First-principles data

- oxygen vacancy with 2 incorporated hydrogen atoms near the interface of monoclinic HfO2(001) on amorphous SiO2, 1.5 Å into the monoclinic HfO2 from interface 1: DFT-r2SCAN (remark: one site in one model; a metastable level in HSE06; the passivant doesn't stay bonded at the defect; includes a wider rearrangement of the stack; its depth differs with its charge; the same calculation in HSE06 missed its lab check) (+4/+3) charge transition level above the VBM of monoclinic HfO2 2.29 eV